Simulation summary

- Fe(110) [Im-3m]/AgAlTe2(110) [I-42d]: r²SCAN+rVV10 (remark: this method failed a lab check: work of separation) work of separation per unit area 1.83 J m⁻²
- TiN(100) [Fm-3m]/Cu2SnTe3(010) [Imm2]: r²SCAN+rVV10 work of separation per unit area 0.57 J m⁻², minimum distance across the interface d_min 2.01 Å, contact potential difference -1.72 eV